Simulation summary

At the r2SCAN level, Zn2SeTe in P3m1 (remark: without LO-TO splitting) shows a highest optical phonon frequency at Γ of 209 cm^-1. According to PET-OMAD-S (machine-learned potential), Sc4GaN5 in R-3m (on the lattice of Sc4InN5) (remark: without LO-TO splitting) has a highest optical phonon frequency at Γ of 629 cm^-1. At the PBE level, a sheet of SnO (+4.8% uniaxial strain along a shortest lattice vector) (remark: without LO-TO splitting) shows a highest optical phonon frequency at Γ of 509 cm^-1. According to rev-vdW-DF2, P2O3 in Fd-3m (remark: without LO-TO splitting) has a highest optical phonon frequency at Γ of 859 cm^-1. At the PBE level, L12 Pt3Ni (remark: not the ground state; without LO-TO splitting) shows a highest optical phonon frequency at Γ of 199 cm^-1. At the MACE-MPA-0 (machine-learned potential) level, HfZr3S8 in P-43m (remark: without LO-TO splitting) shows a highest optical phonon frequency at Γ of 352 cm^-1. At the PBEsol level, Al6P5As in P3m1 (remark: without LO-TO splitting) shows a highest optical phonon frequency at Γ of 472 cm^-1. At the PBEsol level, Ta3VO10 in Pm (+1.5% biaxial strain in the (100) plane, other dimensions held) (remark: without LO-TO splitting) shows a highest optical phonon frequency at Γ of 932 cm^-1.